monoclinic Y₂NCl₃ (#11) by HSE06 -> computed energy gap 4.19 eV
cubic BiPtNa (#198) by HSE06 -> computed energy gap 0.00 eV